{"compound": "RuSi", "space_group": "Pm-3m", "system": "in shear on (123) along [11-1], other stresses relaxed", "method": "r²SCAN", "remark": "past the first instability in r2SCAN", "lowest phonon frequency (over a small supercell's wavevectors without the translations, negative if imaginary, at 14% shear strain) [THz]": -2.52, "lowest phonon frequency (over a small supercell's wavevectors without the translations, negative if imaginary, at 21% shear strain) [THz]": -4.16}
{"compound": "hydroxylated (101) face of α-cristobalite (SiO2) bearing 4.9 Q³ silanols per nm²", "system": "etch step (*O)3SiF + HCl(g) + NH3(g) → (*O)2SiClF + *OH + NH3(g) (HCl breaking the Si-O back bond, with NH3 as the proton's relay), simulation box with 1.63 nm² in-plane area", "method": "RPBE//r2SCAN+rVV10", "remark": "r2SCAN+rVV10 missed its lab check on barriers; a better way to the gas may need less; a higher saddle may lie on the way; a proton is already shared or passed in the adsorbed state; the saddle covers only a later part of the step", "overall barrier (largest rise from any state to a later one, desorption included) [eV]": 2.21}
{"compound": "N dangling bond plus added F (two Si back-bonds) near the Si3N4/GaN polar-face interfaces", "system": "a-Si3N4/GaN(000-1) N-face, interface 2, 1.8 Å into the a-Si3N4", "method": "HSE", "remark": "one site in one model; the passivant doesn't stay bonded at the defect; the defect moves or rebonds away from this site", "net spin moment (charge state -2) [μB]": 0.00, "length of the F atom's shortest bond, to Si (charge state -2) [Å]": 1.615, "intrinsic atomic orbital (IAO) charge of the F atom (charge state -2) [e]": -0.56}
{"compound": "reaction Zr(N(CH3)2)2* → Zr(N(CH3)2)* + N(CH3)2* on Al-terminated D023-ZrAl3(110)", "method": "r2SCAN+rVV10//rev-vdW-DF2", "remark": "the same calculation in rev-vdW-DF2 missed its lab check; a much lower path may exist; no saddle was found on the path", "energy of the proposed path's top above the adsorbed reactant [eV]": 1.13}
{"compound": "luzonite Ga0.75Al0.25As", "space_group": "P-43m", "system": "Ga-site Pb, chemically ordered alloy", "method": "HSE", "distance from the Pb atom to its nearest neighbour, As (charge +1) [Å]": 2.64, "displacement of the Pb atom from the lattice site (charge +1) [Å]": 0.00, "distance from the Pb atom to its nearest neighbour, As (charge -1) [Å]": 2.79, "displacement of the Pb atom from the lattice site (charge -1) [Å]": 0.49}
{"compound": "near-interface C_O plus H in an a-HfO2/a-InGa3Zn2O8 stack", "system": "z = 1.9 Å into amorphous InGa3Zn2O8, with z = 0 at interface 1", "method": "HSE", "remark": "one site in one model; its depth differs with its charge", "net spin moment (charge state +3) [μB]": 0.00}
{"compound": "tetragonal intermetallic Ru2Al3", "space_group": "I4/mmm", "system": "Al-site Mg, most stable of the symmetry-inequivalent sites, chemical-potential limits from the pure elements or the onset of spontaneous vacancies, other compounds neglected", "method": "PBEsol on r2SCAN geometries", "remark": "not checked against measurements", "solution energy (Ru-rich, Mg from bulk Mg) [eV]": 0.28, "solution energy (Al-rich, Mg from bulk Mg) [eV]": 1.40}
{"compound": "cubic yttrium oxide", "space_group": "Ia-3", "system": "Y-site Zr, at the Y site with 6 O neighbors (average distance 2.28 Å), spin moment 1 μB in the 0 charge state and 0 μB in the -1 charge state, with the -1 charge state in a metastable structure", "method": "HISS", "remark": "a lower electronic state was found; such values missed their lab check", "vertical photoionization energy (electron release from charge -1) [eV]": 1.38}
{"compound": "a single Re adatom on bare CoSi2(111), ending in a Si-Co-Si trilayer", "system": "unreacted with the surface", "method": "RPBE", "remark": "the same calculation in r2SCAN+rVV10 missed its lab check", "binding energy against the free atom (positive if bound) [eV]": 6.40}
{"compound": "clean monoclinic ZrO2(-111) surface", "system": "surface Zr atom (bonded to 6 O, and to N of the adsorbate; 0.9 Å below the adsorbate-free surface's top heavy atom) beside intact adsorbed trisilylamine, coverage 0.75 × 10¹⁴ cm⁻²", "method": "r2SCAN ΔSCF on r2SCAN+rVV10 geometries", "remark": "its lab check passed, but had no case like this; its calibration, in a metal, may not carry over; at best metastable, as a reacted form is lower; less sure for a transition metal in a compound", "core-level Zr 3d5/2 binding energy (from the vacuum level of the adsorbate-free surface, calibrated to one measured line) [eV]": 186.66}
{"compound": "beta-gallium oxide", "space_group": "C2/m", "system": "Ga-site Be complexed with O-site Cl, charge +1, spin 1/2, on the Ga site with 4 O at a mean 1.84 Å and the O site with 3 Ga at a mean 1.91 Å, about C1 symmetry, nucleus: Cl with 1 Be at 2.15 Å and 2 Ga at 2.36 to 2.40 Å, part of the defect, 2.89 Å from the atom with the most spin", "method": "DD-PBE0 on HSE06 geometries", "quadrupole coupling eQVzz/h of ³⁵Cl [MHz]": 15.9, "net spin on the atom (in its Voronoi cell) [electrons]": 0.021}
{"compound": "cubic molybdenum", "space_group": "Im-3m", "system": "suspended (111)-oriented film, 0.46 nm in thickness,, at 300 K, for charge transport in the [1-21] direction in a slab of 5 atomic planes", "method": "r²SCAN", "remark": "not checked against measurements; very sensitive to the Fermi level", "ballistic conductance per width [G₀/nm]": 1.33, "ballistic conductance per cross-sectional area [×10¹⁵ S/m²]": 0.226, "ratio to the bulk's ballistic conductance per area": 0.189, "ratio to the bulk's conductivity (at the same constant relaxation time)": 0.0541}
{"compound": "α-alumina", "space_group": "R-3c", "system": "Al-site Mg complexed with Al-site Si, charge -1, spin 1/2, about C1 symmetry, nucleus: Al with 6 O at 1.83 to 2.01 Å, 3.37 Å from the atom with the most spin", "method": "DD-PBE0 on HSE06 geometries", "remark": "this charge is never the stable one; the isotropic part lacks core polarization", "isotropic ²⁷Al hyperfine coupling a [MHz]": 18.8, "axial ²⁷Al hyperfine coupling b (A∥ = a + 2b) [MHz]": 1.17}
{"compound": "Sn solute at the (11-23)[1-100] STGB in hcp Ru", "system": "solute in place of Ru, solute density per area 1.21 nm⁻²", "method": "PBEsol + Landauer transport", "remark": "the same calculation in r2SCAN missed its lab check on pure metals' clean boundaries; may not be converged", "specific resistance added to the clean boundary's [fΩ m²]": 0.003, "specific resistance [fΩ m²]": 0.650, "mean electron reflection probability [%]": 52.9, "Landauer conductance per area [×10¹⁵ S/m²]": 0.8138}
{"compound": "elementary step *SiBr3N(CH3)2 → *SiBr2N(CH3)2 + *Br on the Si/Ti-terminated (131) facet of TiSi2 (C54 structure, a < b < c)", "method": "harmonic transition-state theory on r2SCAN+rVV10//rev-vdW-DF2", "remark": "the same calculation in rev-vdW-DF2 missed its lab check on barriers; a bond is so stretched that an adsorbate may be little more than its pieces; no saddle was found on the path", "log10 of the backward rate constant in s⁻¹ (300 °C, per site at unit coverages)": -9.6}
{"compound": "interface model of orthorhombic HfO2(100) on a-SiO2", "system": "Hf atom (bonded to 1 H at 1.95 Å and 7 O at 2.02 to 2.35 Å; bonded to the added H; 1.0 Å into the orthorhombic HfO2 from the interface) at interstitial H (charge -1; 1.1 Å into the orthorhombic HfO2 from the interface) in a stack", "method": "r2SCAN ΔSCF on HSE06 geometries", "remark": "atoms' shifts narrowly missed their lab check; one small model of the interface; the frozen core made Hf's shifts 21% too large in test molecules", "core-level Hf 4f binding-energy shift (relative to the same atom without the defect) [eV]": -0.67}
{"compound": "(111) face of bare gold", "system": "ordered monolayer of C6H6O (R-OH → RO* + ½ H2, R = phenyl), packing density 3.43 molecules/nm², 1 per supercell", "method": "rev-vdW-DF2", "remark": "this kind of calculation missed its lab check; such tilts were far too large; without the herringbone reconstruction", "tilt of the tails from the surface normal [degrees]": 58}
{"compound": "Al at the Ir/β-Si3N4 coincidence phase boundary, (111) plane of Ir against (0001) plane of β-Si3N4", "system": "areal solute density 1/1.60 nm⁻², commensurate 25:3 surface cells, θ = 30°, ε(Si3N4) = 3.2%, 3.2%", "method": "r²SCAN", "remark": "this method missed its lab check; an idealized interface, with no sites tried inside the Si3N4; the fracture surfaces are metastable; includes a transfer of charge that parted faces wouldn't have", "Rice-Wang change in the work of separation per solute atom (negative if embrittling) (solute on the Si3N4 fracture surface) [eV]": 1.09, "change in the work of separation per area (solute on the Si3N4 fracture surface) [J/m²]": 0.11}
{"compound": "a regular Si-O bond near the interface of orthorhombic Hf0.5Zr0.5O2(100) on amorphous SiO2", "system": "0.1 Å into the amorphous SiO2 from interface 2, total charge 0, reaction: among the atoms of Si-O + H2, a step that breaks Si-O and H-H and forms Zr-O, Si-H and O-H", "method": "r²SCAN", "remark": "one path at one site in one model; a more direct path may be much lower; only H's modes are counted, with one too many at the saddle; not checked against measurements", "zero-point correction to the forward barrier (with hydrogen) [eV]": 0.162, "zero-point correction to the forward barrier (with deuterium) [eV]": 0.115, "zero-point correction to the reverse barrier (with hydrogen) [eV]": -0.054, "zero-point correction to the reverse barrier (with deuterium) [eV]": -0.038, "zero-point correction to the reaction energy (with hydrogen) [eV]": 0.217, "zero-point correction to the reaction energy (with deuterium) [eV]": 0.153}
{"compound": "wurtzite CdSe", "space_group": "P63mc", "system": "K on Cd's site", "method": "r2SCAN+rVV10", "distance from the K atom to its nearest neighbour, Se (charge 0) [Å]": 2.97, "displacement of the K atom from the lattice site (charge 0) [Å]": 0.60}
{"compound": "amorphous oxide with a metal composition of In:Ga:Zn = 1:4:1", "system": "defects: none", "method": "r2SCAN ΔSCF", "remark": "such values missed their lab check; a learned potential made the glass", "change in the mean binding-energy difference O 1s less In 3d (relative to crystalline In2O3, highest of 8 quenched samples) [eV]": 0.31, "scatter (1σ) of the change in the mean binding-energy difference O 1s less In 3d (over 8 quenched samples) [eV]": 0.06, "change in the mean binding-energy difference O 1s less Zn 2p (relative to crystalline ZnO, mean over 8 quenched samples) [eV]": -0.18, "change in the mean binding-energy difference O 1s less Zn 2p (relative to crystalline ZnO, lowest of 8 quenched samples) [eV]": -0.33, "change in the mean binding-energy difference O 1s less Zn 2p (relative to crystalline ZnO, highest of 8 quenched samples) [eV]": -0.03, "scatter (1σ) of the change in the mean binding-energy difference O 1s less Zn 2p (over 8 quenched samples) [eV]": 0.1}
{"compound": "the reaction Rh(acac)(cod)* → Rh(cod)* + acac* on Rh(111) precovered with 7.6 O per nm²", "system": "1.57 nm² cell, acac: acetylacetonate, cod: 1,5-cyclooctadiene", "method": "RPBE//rev-vdW-DF2", "remark": "the layer has a lower arrangement that the search missed; the layer rearranges into a higher form than its reference, and a lower one may exist; the search may have missed a lower arrangement of the layer", "energy of the transition state relative to the gas-phase reactant [eV]": 2.50}
{"compound": "amorphous oxide with a metal composition of In:Ga:Zn = 2:3:1", "system": "In atom (bonded to 6 O; 2.86 Å from the defect) at interstitial H (charge -1; as a hydroxyl; nearest metals Ga at 2.3 Å, Ga at 2.3 Å, Ga at 2.7 Å, In at 2.8 Å and In at 2.9 Å)", "method": "r²SCAN", "remark": "such values missed their lab check, which had only other elements; a learned potential made the glass; metals trap two of the electrons, and in HSE06 such forms are almost never as stable as charge +1", "quadrupole coupling C_Q of ¹¹⁵In [MHz]": -160, "field-gradient asymmetry η": 0.88}
{"compound": "the aqueous cleavage of the Si-N bond of Si(NH2)2(OH)-NHSiH3 (a cluster model of silicon nitride) by HF2⁻", "system": "2 further explicit waters, etchant at 1 mol/L, an alternative to the lowest path found, associative path", "method": "ωB97M-V/SMD//B3LYP-D4", "remark": "this method missed its lab check; ωB97M-V's Si-N barriers are far below those from measured etch rates", "Gibbs energy barrier at 25 °C (largest rise from the reactants or any minimum reached first) [kJ/mol]": 87.5}
{"compound": "Al-terminated Ni2Al3(10-11) under thermal ALD of Ni2Al3 with Ni(iPr-amd)2, Al(CH3)2Cl and H2 pulses in that sequence", "system": "doses: 10 Pa for 2 s then 100 Pa for 10 s then 100 Pa for 10 s, with 5 s purges, iPr-amd: N,N'-diisopropylacetamidinate", "method": "a mean-field microkinetic model on optB88-vdW//rev-vdW-DF2 (worse than guessing on published processes)", "remark": "this model missed its lab check; the precursor already loosens a ligand as it lands; the model has no sink for the precursor's carbon, so any that stays limits growth; saturation is unsure, as dense layers rebuild the surface; no growth of Ni2Al3, with solid C favoured; that may be false, as this functional puts deposition too far uphill; not yet steady", "net Al growth per cycle (200 °C) [atoms/nm²]": 0.015, "net Ni growth per cycle (200 °C) [atoms/nm²]": 0.00}
{"compound": "Si0.5Ge0.5(100)-(2×1):H (one H per dimer atom)", "system": "etch step (*Ge)(*Si)Ge(OH)2 + H2O(g) + H2O(g) → (*Ge)Ge(OH)3 + *SiH + H2O(g) (H2O breaking the Ge-Si back bond, with a second H2O as the proton's relay; once the site has reacted with 1 H2O), at the Ge coordinated before reaction to two O (1.79, 1.80 Å), one Si (2.40 Å) and one Ge (2.44 Å), the 2.40 Å bond breaking, 1.22 nm² cell", "method": "rev-vdW-DF2//r2SCAN+rVV10", "remark": "not checked against measurements; one random arrangement of the alloy", "co-adsorption energy of both molecules before reaction (negative if bound) [eV]": -1.01, "reaction energy (from the separated reactants to the separated products) [eV]": 0.05, "reaction energy (from the separated reactants to the adsorbed products, before desorption) [eV]": -0.19, "desorption energy of the gaseous product [eV]": 0.24}
{"compound": "antiferrodistortive strontium titanate", "system": "Ti-site Pt, spin-polarized, total moment 0 μB at charge state 0 and 1 μB at charge state -1", "method": "DD-r2SCAN", "remark": "depends on the cell's size; may include a distortion of the host itself; from an extrapolated curve; such values missed their lab check", "relaxation energy (charge -1, from the geometry of charge 0) [eV]": 1.36, "Huang Rhys factor (charge -1, from the geometry of charge 0)": 39}
{"compound": "regular C-C bond plus N near the SiO2-on-4H-SiC interface, polar faces, model 4", "system": "1.1 Å into the 4H-SiC from its (0001) silicon-face interface with SiO2 (interface 1)", "method": "r²SCAN", "remark": "one site in one model; the defect moves or rebonds away from this site; not checked against measurements", "binding energy (positive if bound) relative to a free N atom (charge +2 before and after) [eV]": 4.74, "binding energy (positive if bound) relative to a free N atom (charge -1 before and after) [eV]": 5.16, "binding energy (positive if bound) relative to a free N atom (Fermi level at the CBM of 4H-SiC) [eV]": 4.02}
{"compound": "Pb(C4H10NS)2(s) (C4H10NS = CN(C)CC[S-], SMILES)", "system": "P212121 molecular crystal, primitive cell of 4 formula units", "method": "rev-vdW-DF2", "remark": "this method missed its lab check on differences between like compounds; this functional's sublimation energies depend on the pseudopotentials", "static sublimation energy (no vibrations) [kJ/mol]": 128.7, "sublimation enthalpy at 298 K [kJ/mol]": 125.1, "energy to separate the crystal into unrelaxed molecules [kJ/mol]": 136.3, "energy change of a free molecule on relaxing from its shape in the crystal [kJ/mol]": -7.5}
{"compound": "TiSi", "space_group": "Pnma", "system": "Ga migration by the vacancy mechanism, on Si's site, paired with a vacancy of Si, axes b < c < a, rich limits set by the pure elements or spontaneous vacancies, ignoring other compounds", "method": "r²SCAN", "remark": "this method missed its lab check; diffusion in real samples may be far faster", "activation energy of diffusion with equilibrium vacancies (Ti-rich) [eV]": 4.21, "activation energy of diffusion with equilibrium vacancies (Si-rich) [eV]": 5.82}
{"compound": "oxygen-deficient ferroelectric o-phase HfO2 (Pca2_1), uncompensated, O-site vacancy fraction 3.12%", "system": "(001) film, in-plane strain +2% (biaxial), Hf32O62 cell, uniform P → −P with polar and spacer layers swapped", "method": "GGA-PBEsol", "remark": "the same calculation in r2SCAN+rVV10 missed its lab check; real films switch at far lower fields", "intrinsic coercive field from the path's steepest slope (forward) [MV/cm]": 31.1, "intrinsic coercive field from the path's steepest slope (backward) [MV/cm]": 34.5}
{"compound": "intermediate 1 in the scission of the Ta-O bond of Ta2O5 (cluster model TaO(OH)2-OTaO(OH)2) by HF in an aqueous medium", "system": "4 further explicit waters, etchant at 1 mol/L, a path on which the metal first binds the new group; at this point: with the bond whole and a new group other than water on the metal", "method": "ωB97M-V/SMD//B3LYP-D4", "Ta-O Wiberg bond order (bond to the leaving group)": 0.97, "intrinsic atomic orbital charge on the central Ta [e]": 2.03, "intrinsic atomic orbital charge on the leaving O [e]": -0.80, "Ta-F Wiberg bond order (new bond)": 0.60}